DFT results

Q: What does r²SCAN give for Cu$_3$Co$_3$Te$_8$ (R$\bar{3}$m)?
A: The nearest neighbours (Cu–Te) is 2.54 Å and the nearest neighbours (Co–Te) is 2.55 Å.

Q: What does r²SCAN give for SrGa$_2$Ge$_2$ (Pnma)?
A: The reflectance (450 nm) is 59 %, the reflectance (550 nm) is 56 %, the reflectance (633 nm) is 52 % and the reflectance (650 nm) is 51 %.

Q: What does r²SCAN give for YScAl (Cmcm)?
A: The magnetic moment is 0.00 μB per atom.

Q: What does r2SCAN+U give for Mn$_3$Fe$_2$W(PO$_4$)$_6$ (P1)?
A: The elastic constant (C44) is 36.5 GPa, the elastic constant (C55) is 42.6 GPa, the elastic constant (C66) is 34.3 GPa, the elastic constant (C14) is -7.9 GPa, the elastic constant (C15) is 10.0 GPa and the elastic constant (C16) is 0.5 GPa.